Computed values

ordered Cs0.25Rb0.75Te in Pm, No. 6
functional: PET-OMAD-S (machine-learned potential)
transverse speed of sound in a polycrystal: 1.357 km/s
elastic Debye temperature: 132.1 K

Ag1 Au3 Pd4 Sc4 in Imm2, No. 44
functional: PET-MAD-S 1.6 (machine-learned potential)
transverse speed of sound in a polycrystal: 1.977 km/s
elastic Debye temperature: 254.1 K